Computed values

Task: estimate the PBE0-D3(BJ)/SMD//B3LYP-D4 result for the aqueous-phase scission of the Si-C linkage by HF₂⁻ in the SiF₃-CH₃ cluster representing an organosilicate low-κ dielectric (2 extra explicit H2O, [etchant] = 1 M, associative pathway) (remark: this method missed its lab check).
Answer: Gibbs energy barrier at 25 °C (largest rise from the reactants or any minimum reached first) 123.6 kJ/mol and log10 of the Eyring rate per bond in s⁻¹ (25 °C, 1 mol/L of etchant) -8.9

Task: estimate the PBEsol ΔSCF on r2SCAN+rVV10 geometries result for a C atom (in C4HF5; bonded to F and 2 C, and to N of the surface) of reacted hexafluorobutadiene (split into C4HF5 (with H from the slab, on N) and F (with no bond to the surface)) on NH₂-terminated AlN(0001) with NH₃ replacing NH₂ on one in four of the top Al atoms (at a coverage of 1.00/nm²) (remark: not checked against measurements; the slab has an unscreened polarization field; other products may be lower).
Answer: core-level C 1s binding-energy shift (relative to C bonded to 2 C and F in gaseous C4F6) -1.90 eV

Q: What does DFT-PBEsol give for an adatom of zirconium on the C49 ZrSi₂(001) surface terminated by both silicon and zirconium (ideal, unreconstructed surface) (remark: the same calculation in r2SCAN missed its lab check on pure metals' adatoms; its lowest form is Zr on Si's site plus Si adatom; a lower path may exist; uses lower magnetic states in which it wasn't relaxed; this ideal face wouldn't be stable in equilibrium)?
A: The migration barrier (along [100]) is 1.14 eV, the activation energy of diffusion, formation plus migration (along [100], stoichiometric crystal at 300 °C) is 3.19 eV, the migration barrier counted from the lowest metastable state on its path (along [100]) is 1.10 eV, the saddle-point energy relative to the unreconstructed defect (along [100]) is 1.14 eV, the migration barrier (across [100]) is 3.27 eV and the activation energy of diffusion, formation plus migration (across [100], stoichiometric crystal at 300 °C) is 5.33 eV.

Task: estimate the DFT-HSE06 result for a Ga-on-As antisite defect (Ga_As) in gallium monoarsenide (GaAs) (charge -1, spin 1/2, about C3v symmetry, nucleus: As with 4 Ga at 2.45 Å, 7.96 Å from the atom with the most spin, mean of 3 alike) (remark: the isotropic part lacks core polarization; in a test radical the isotropic part was over 25% off the all-electron value).
Answer: principal ⁷⁵As hyperfine value (smallest in size) 1.95 MHz, principal ⁷⁵As hyperfine value (middle in size) 1.98 MHz and principal ⁷⁵As hyperfine value (largest in size) 11.0 MHz

Q: What does HISS give for O vacancy with added N near the amorphous Al₂O₃/amorphous InGaZnO₄ interface (at a depth of 2.4 Å in amorphous InGaZnO₄ from interface 1) (remark: one site in one model; shallow levels aren't counted; a nearby site is lower; a lower state of another sort isn't counted; includes a wider rearrangement of the stack; its depth differs with its charge)?
A: The stable charge with the Fermi level at the VBM of amorphous InGaZnO4 is 3 e and the stable charge with the Fermi level at the CBM of amorphous InGaZnO4 is -1 e.

Task: estimate the r2SCAN+rVV10 result for an O atom (in COS; bonded to C) of reacted COS (inserted into a surface Si-Si bond) on H-terminated Si(100)-(2×1) (one H per dimer atom) (at a coverage of 0.85/nm²) (remark: other products may be lower).
Answer: bond length O-C 1.20 Å and height above the adsorbate-free surface's top heavy atom 2.8 Å

Q: What does r2SCAN+rVV10 give for a surface Si atom (bonded to 3 O, and to Cl of the adsorbate; 3.4 Å below the adsorbate-free surface's top heavy atom) beside reacted BCl3 (split into BCl2 (on O) and Cl (on Si)) on non-crystalline SiO₂ carrying 4.1 fluorine atoms per nm² of surface (at a coverage of 0.69/nm²) (remark: one small patch, and a learned potential made the glass; the surface is metastable, as it has a lower form; other products may be lower)?
A: The shortest bond length Si-O is 1.61 Å, the longest bond length Si-O is 1.62 Å and the bond length Si-Cl (to the adsorbate) is 2.03 Å.

Task: estimate the CCSD(T)//ωB97X-D3(BJ) result for the gas-phase dissociative electron attachment e⁻ + InH3(NCMe) → InH3⁻ + MeCN (NCMe: acetonitrile) (remark: not checked against measurements).
Answer: thermochemical threshold energy at 0 K -0.02 eV

Task: estimate the B2GP-PLYP-D3(BJ)//ωB97X-D3(BJ) result for the gas-phase dissociation LaH(vinyl)2 → La(vinyl)2 + H (remark: not checked against measurements).
Answer: bond dissociation energy at 0 K 2.86 eV

Q: What does RPBE give for a vacancy of Zr in rock-salt ZrN (Fm-3m) (remark: not checked against measurements)?
A: The relaxation volume is -3.2 Å³, the slope of the formation energy with tensile biaxial strain in the (001) plane is 75 meV/% and the slope of the formation energy with tensile strain under uniaxial stress along [100] is 31 meV/%.

Q: What does rev-vdW-DF2 give for Mo(cyclo[CCHCHCHCH])Cp adsorbed on Si-terminated tetragonal MoSi2(112) (remark: some starts fell apart, so it may be short-lived)?
A: The shortest bond from adsorbate Mo to surface Si is 2.60 Å, the shortest bond from adsorbate Mo to surface Mo is 3.36 Å, the shortest bond from adsorbate C to surface Si is 1.85 Å, the longest Mo-C bond length within the adsorbate is 2.41 Å and the longest C-C bond length within the adsorbate is 1.54 Å.

Task: estimate the RPBE on r2SCAN geometries result for Fe dissolved in titanium trialuminide (TiAl₃) (I4/mmm, no. 139) (chemical potentials bounded by the elemental phases or spontaneous vacancy formation, competing compounds not considered) (remark: the same calculation in r2SCAN missed its lab check; this route is in doubt).
Answer: equilibrium activation energy of diffusion by Al vacancies, from its most stable site (Ti-rich) 2.48 eV and equilibrium activation energy of diffusion by Al vacancies, from its most stable site (Al-rich) 4.42 eV